First-principles data

With RPBE, we obtain for a (010)-oriented surface of CePtGa2 in Cmcm, orthorhombic (remark: on (010), nearest to Ga) an activation barrier E_a for dissociating gaseous N2 on the surface, calculated with the RPBE functional of 0.98 eV, a dissociation barrier of adsorbed N2 (RPBE) of 1.18 eV, a RPBE transition-state energy for N2 dissociation of 0.98 eV and an E_ads(dissociated N2, adjacent fragments, RPBE) of -0.03 eV.
Calculations on a (001)-oriented surface of ThCo2GeAs in I4mm, tetragonal with RPBE (remark: on the Th side of (001), nearest to Ge and Th) yield an activation barrier E_a for dissociating gaseous N2 on the surface, calculated with the RPBE functional of 0.35 eV, a dissociation barrier of adsorbed N2 (RPBE) of 0.90 eV and a RPBE transition-state energy for N2 dissociation of 0.35 eV.
With RPBE, we obtain for a (11-1)-oriented surface of Lu2Ru2Al in C2/c, monoclinic (remark: on (11−1), nearest to Ru) an activation barrier E_a for dissociating gaseous N2 on the surface, calculated with the RPBE functional of 0.26 eV, a dissociation barrier of adsorbed N2 (RPBE) of 1.25 eV, a RPBE transition-state energy for N2 dissociation of 0.26 eV and an E_ads(dissociated N2, adjacent fragments, RPBE) of -0.93 eV.
With RPBE, we obtain for a (111)-oriented surface of NdCoC2 in Amm2, orthorhombic (remark: on the Co side of (111), nearest to C and Co) an activation barrier E_a for dissociating gaseous N2 on the surface, calculated with the RPBE functional of 2.19 eV, a dissociation barrier of adsorbed N2 (RPBE) of 3.10 eV, a RPBE transition-state energy for N2 dissociation of 2.19 eV and an E_ads(dissociated N2, adjacent fragments, RPBE) of 0.88 eV.
With RPBE, we obtain for a (100)-oriented surface of calcium magnesium silicide in Pnma, orthorhombic (remark: on (100), nearest to Si) an activation barrier E_a for dissociating gaseous N2 on the surface, calculated with the RPBE functional of 1.12 eV.